Simulation summary

| Crystal | Space group | System | Method | Remark | Spin-up minus spin-down electron count in the atom's Voronoi cell [electrons] |
|---|---|---|---|---|---|
| alpha-quartz silicon(IV) oxide | - | point defect N<sub>i</sub>, charge -2, spin 1/2, about C1 symmetry, nucleus: Si with 4 O at 1.68 to 1.74 Å and 1 N at 1.76 Å, 1.76 Å from the atom with the most spin | PBEsol on HSE06 geometries | this charge is never the stable one | -0.001 |
| 4H-SiC | P63mc | interstitial W, 4H polytype, charge +1, spin 1/2, about C3v symmetry, nucleus: Si with 4 C at 1.88 to 1.89 Å, 3.67 Å from the atom with the most spin, mean of 3 alike | r2SCAN on HSE06 geometries | - | 0.006 |
| monoclinic hafnium(IV) oxide | P2<sub>1</sub>/c | nearest-neighbor Va<sub>O</sub>–H<sub>i</sub> pair, charge -2, spin 1/2, on the O site with 4 Hf at a mean 2.20 Å, about C1 symmetry, nucleus: Hf with 6 O at 2.09 to 2.27 Å, with the most spin | PBEsol on HSE06 geometries | - | 0.216 |
| zinc-blende SiGe | F-43m | vacancy of Si next to interstitial H, an ordered alloy, charge 0, spin 1/2, about Cs symmetry, nucleus: Si with 4 Ge at 2.40 Å, 6.05 Å from the atom with the most spin | PBEsol on HSE06 geometries | - | 0.016 |
| α-aluminum(III) oxide | R-3c | nearest-neighbor C<sub>O</sub>–Va<sub>O</sub> pair, charge +1, spin 1/2, about C1 symmetry, nucleus: C with 4 Al at 1.87 to 2.08 Å, part of the defect and with the most spin | r2SCAN on HSE06 geometries | - | 0.754 |
| diamond cubic Si | Fd-3m | Sb on Si's site next to interstitial C, charge +2, spin 1/2, about Cs symmetry, nucleus: Si with 4 Si at 2.34 to 2.36 Å, 3.25 Å from the atom with the most spin, mean of 2 alike | DD-PBE0 on HSE06 geometries | - | 0.036 |
| disilicon dinitride oxide | Cmc2<sub>1</sub> | point defect Va<sub>N</sub>, charge 0, spin 1/2, about C1 symmetry, nucleus: Si with 1 O at 1.62 Å and 3 N at 1.72 to 1.73 Å, 3.04 Å from the atom with the most spin | r2SCAN on HSE06 geometries | a lower, rearranged state exists; the state is in doubt | 0.009 |
| beta-trisilicon tetranitride | - | nearest-neighbor P<sub>Si</sub>–Va<sub>N</sub> pair, charge +1, spin 1/2, on the N site with 3 Si at a mean 1.74 Å, about C1 symmetry, nucleus: Si with 4 N at 1.72 to 1.75 Å, 2.91 Å from the atom with the most spin | r2SCAN on HSE06 geometries | this charge is never the stable one | 0.011 |